- W3GeSi5 [Fmm2]: PW91 (remark: doubtful) density of states within about 0.2 eV of the Fermi level 0.109 states/eV per atom
- orthorhombic Hg₂K [Imma, No. 74], Sr(K) center, 1 in 8: optB88-vdW density of states within about 0.4 eV of the Fermi level 0.441 states/eV per atom
- orthorhombic Al₃Ni₂Pt(010) surface [Cmmm, No. 65], 12.3 Å film: PBEsol mean distance to the nearest neighbour 2.493 Å, distance between the film's outermost nuclei 10.60 Å, shortest distance between two atoms 2.427 Å
- Cs3Rb2Ca2As3 [Imm2]: PBE density 3.695 g/cm³, mean distance to the nearest neighbour 3.467 Å, lattice constant a 5.454 Å, lattice constant b 5.488 Å, lattice constant c 26.26 Å, mean distance from Rb to its 11 nearest neighbours 3.825 Å